DFT results

Task: estimate the MACE-MPA-0 (machine-learned potential) result for ordered GaP₀.₅Sb₀.₅ in R3m.
Answer: volume 25.1 Å³/atom

Task: estimate the r²SCAN result for Pb1 Sn1 in Pmna.
Answer: volume 38.6 Å³/atom